Calculated properties

ScPt₂Zn₂Ga₂ [R3̄m]; PET-MAD-S 1.6 (machine-learned potential); lowest optical phonon at the zone centre (negative if imaginary): 69.76 cm⁻¹
Ba₂SrAg [R3m]; DFT-PBEsol; lowest optical phonon at the zone centre (negative if imaginary): 25.00 cm⁻¹